compound & symmetry & case & theory & remark & result \\
\hline
polar orthorhombic (Pca21) HfO$_2$ with Sc on 6.25% of the cation sites and compensating vacancies on 1.56% of the O sites & - & -3% biaxially strained (001) film, disorder represented by a single Hf$_{30}$Sc$_2$O$_{63}$ SQS, concerted polarization flip via Pbcm as the oxygens pass between cations from one side of their plane to the other & r2SCAN+rVV10 & - & volume per cation site (at the transition state) 31.82 Å³; calculated band gap (at the transition state) 3.63 eV \\
CHCHCHC on Cu(111) & - & - & rev-vdW-DF2 & - & shortest bond from adsorbate C to surface Cu 1.93 Å; longest C-C bond length within the adsorbate 1.44 Å; C-H bond length within the adsorbate 1.10 Å \\
gaseous CrOBr3⁻ & - & triplet, anion of: tribromooxochromium & r2SCAN-D4//ωB97X-D3(BJ) & the singlet is spin-contaminated, so the true gap is probably about twice this & electronic energy of the singlet relative to the triplet 0.40 eV \\
polar orthorhombic HfO$_2$ containing Ce on 6.25% of the cation sites in a planar arrangement, adjacent cation planes normal to the b axis being filled in turn & - & free of stress, Hf$_{30}$Ce$_2$O$_{64}$ per cell, easiest unconstrained route found for 180° polarization switching in 32 formula units & r2SCAN+rVV10 & not checked against measurements & switching barrier 61.6 meV per formula unit \\
near-interface Si dangling bond (back bonds: 2 Si, 1 O) in a HfO$_2$/SiO$_2$/Si(001) stack & - & 0.5 Å into the Si from interface 4, the lower (001) face of Si against SiO2, total charge 0, reaction: among the atoms of Si-H + HF, a step that breaks Si-H, O-H and Hf-F and forms Si-F, Hf-H and H-H & r²SCAN & one path at one site in one model; the start differs between HSE06 and r2SCAN; not checked against measurements & energy of the initial state relative to the neutral passivated site alone and HF in the gas -0.58 eV \\
low quartz (silicon(IV) oxide) & - & arsenic at the silicon position adjacent to phosphorus at the silicon position, charge -1, spin 1/2, about C1 symmetry, nucleus: O with 1 Si at 1.59 Å and 1 As at 1.82 Å, 1.82 Å from the atom with the most spin & r2SCAN on HSE06 geometries & this charge is never the stable one; in a test radical the isotropic part was over 25% off the all-electron value & isotropic ¹⁷O hyperfine coupling a -16.6 MHz; axial ¹⁷O hyperfine coupling b (A∥ = a + 2b) -6.97 MHz \\
zinc-blende ZnSe & F-43m & interstitial H & DD-RSH-CAM & this method missed its lab check & highest stable charge 1 e; lowest stable charge -1 e \\
InGaZnO$_4$ in a low-density amorphous state at 4.75 g/cm³ & - & O atom (bonded to 1 In, 2 Ga and 1 Zn; 2.73 Å from the defect) at interstitial H (charge -1; as H on metal; nearest metals Ga at 1.6 Å, Zn at 2.4 Å, Ga at 3.3 Å, Zn at 3.4 Å and Zn at 3.5 Å) & r²SCAN & such values missed their lab check; a learned potential made the glass; usually not the lowest form at this charge & quadrupole coupling C_Q of ¹⁷O 2.51 MHz; field-gradient asymmetry η 0.49 \\
SiH$_2$OC(CH$_3$)(CHC(CH$_3$)(O))* on Mo(111) & - & - & rev-vdW-DF2 & this method missed its lab check; some starts fell apart, so it may be short-lived & formation energy (against CH4(g), H2O(g), SiH4(g) and H2(g)) 0.44 eV \\
NF$_3$/β-Si$_3$N$_4$(0001) adsorption system with site densities of 6.0 per nm² for NH$_2$ and 6.0 per nm² for NH & - & 0.67 intact molecules per nm² & r2SCAN+rVV10 & not checked against measurements & adsorption energy (negative if bound) -0.31 eV \\
free-standing pristine h-BN monolayer with one Co adatom & - & as-landed position, N$_{sheet}$ = 72 with PBC & r2SCAN+rVV10 & - & highest filled level relative to the vacuum (on the atom's side) -3.98 eV; lowest empty level relative to the vacuum (on the atom's side) -2.11 eV \\
amorphous In-Ga-Zn oxide (In:Ga:Zn = 5:1:3) & - & In atom (bonded to 6 O at 2.07 to 2.26 Å), defect-free, quenched sample 2 & HSE06 on r2SCAN geometries & such values missed their lab check, which had only other elements; a learned potential made the glass & quadrupole coupling C_Q of ¹¹⁵In -224 MHz \\
reaction 2 NH* → NH2* + N* on Mo/N-terminated β-Mo2N(001) & - & - & optB88-vdW//rev-vdW-DF2 & not checked against measurements & reaction energy (each species adsorbed separately) 0.20 eV \\
H adsorbed on free-standing monolayer 1T-SnS$_2$ & - & - & rev-vdW-DF2 & such values missed their lab check & transition level above valence band (+1/0) 1.08 eV; transition level below conduction band (+1/0) 0.40 eV; transition level relative to the vacuum level (+1/0) -5.86 eV; transition level above valence band (0/-1) 1.60 eV; transition level below conduction band (0/-1) -0.12 eV; transition level relative to the vacuum level (0/-1) -5.34 eV \\
an O vacancy near the interface of Al2O3 on Si(001) & - & 6.7 Å into the amorphous Al2O3 from interface 1, the upper (001) face of Si against Al2O3, at a site bonded to 3 Al & HSE & one site in one model; a metastable level; includes a wider rearrangement of the stack; not converged with the cell's size; this method missed its lab check & transition level above valence band of Si (+1/0) 0.44 eV; transition level below conduction band of Si (+1/0) 0.69 eV; transition level above valence band of amorphous Al2O3 (+1/0) 3.16 eV; transition level below conduction band of amorphous Al2O3 (+1/0) 2.28 eV \\
amorphous In2O3 & - & O atom (bonded to 4 In; 2.59 Å from the defect) at an O vacancy holding two H (charge +2; as one H on metal and a hydroxyl; the missing O was bonded to 4 In; nearest metals In at 2.0 Å, In at 2.3 Å, In at 2.4 Å, In at 3.0 Å and In at 3.7 Å) & HSE06 on r2SCAN geometries & such values missed their lab check; a learned potential made the glass & quadrupole coupling C_Q of ¹⁷O -3.21 MHz \\
the reaction SiH2Br2* → SiH2Br* + Br* on Si-terminated NbSi2(10-12) & - & - & RPBE//rev-vdW-DF2 & it probably has a faster way to split & activation barrier from the adsorbed reactant 0.13 eV; energy of the transition state relative to the gas-phase reactant 0.05 eV \\
Pb3 Te1 Zr5 & No. 193 & r2SCAN lattice parameters and atomic positions & HSE06 + Boltzmann transport with a constant mean free path & the same calculation in r2SCAN missed its lab check & ordinary weak-field Hall coefficient at 295 K (negative if electron-like) (field along a) 21.6 ×10⁻¹⁰ m³/C; ordinary weak-field Hall coefficient at 295 K (negative if electron-like) (field along c) -26.7 ×10⁻¹⁰ m³/C; ordinary weak-field Hall coefficient at 295 K (negative if electron-like) (averaged over directions) 5.47 ×10⁻¹⁰ m³/C \\
ZB Ga$_{0.75}$Sc$_{0.25}$N containing 16.7% lutetium (cation basis) & - & unstressed, disorder represented by a single Ga$_{28}$Sc$_{12}$Lu$_8$N$_{48}$ quasirandom cell & HSE06 on r2SCAN+rVV10 geometries & not checked against measurements & energy relative to the wurtzite phase 80.6 meV per formula unit \\
SiBrI(ads) → SiI(ads) + Br(ads) on hexagonal MoSi$_2$(10$\bar{1}$1) (Si termination) & - & - & optB88-vdW//rev-vdW-DF2 & not checked against measurements; the surface itself rearranges & reaction energy (each species adsorbed separately) -0.42 eV \\
initially pristine α-Al$_2$O$_3$(0001) with HCl adsorbed at 7.3 nm⁻² & - & surface unit cell of 1.37 nm² & RPBE//r2SCAN+rVV10 & a rebuilt layer, which a real surface needn't reach & shift of the vacuum level from the unmodified surface (against the potential deep in the slab) 2.49 eV \\
4H-carborundum & No. 186 & interstitial tungsten atom & r2SCAN with HSE06 band edges & a lower state may be missing; spin-orbit coupling matters here, and is left out; less sure for a partly filled d or f shell; the host's gap may be too narrow & transition level above valence band (+2/+1) 1.37 eV; transition level below conduction band (+2/+1) 1.77 eV; transition level above valence band (+1/0) 2.03 eV; transition level below conduction band (+1/0) 1.11 eV \\
gaseous Ge(SH)3 & - & name: tris(sulfanyl)germanium & PBE0-D3(BJ)//ωB97X-D3(BJ) & not checked against measurements & vertical ionization energy 7.99 eV; adiabatic ionization energy 7.04 eV; vertical electron affinity 1.94 eV; adiabatic electron affinity 2.74 eV; anion vertical detachment energy 3.41 eV \\
single N-for-O substitution in an amorphous oxide with cation composition In:Ga:Zn = 1:3:2 & - & - & DD-PBE0 & a learned potential made the glass; not checked against measurements, and a related check on crystals missed; a single hole may be bound too weakly & standard deviation over sites of the effective correlation energy U 0.72 eV \\